DFT results

HfNbO4 (space group I41md) / r²SCAN / atomic volume: 12 Å3/atom